DFT results

Bi1 Li6 Sb1 (R-3m), Te replacing Bi, -0.5% biaxial strain in the (0001) plane (cubic {111}), 1 in 4 substituted
functional: GGA-PBE
remark: doubtful: the moment doesn't fit the electron count, so bands are partly filled on this k-mesh
net spin moment of the cell: 0.775 μB
largest spin moment on one atom: 0.020 μB

beta-Ge₃N₄ (P6₃/m), neutral Ge vacancy, periodic cell with 28 atoms
functional: GGA-PBEsol
net spin moment of the cell: 4.001 μB

Al1 Ga3 O6 (Cm), N replacing O (site 3 of 6), 4.17% N substitution
functional: GGA-PBEsol
net spin moment of the cell: 1 μB
largest spin moment on one atom: 0.441 μB

alpha-CsCl (Pm-3m), neutral F interstitial, 32-atom cell
functional: PBE+D3(BJ)
net spin moment of the cell: 1 μB
largest spin moment on one atom: 0.359 μB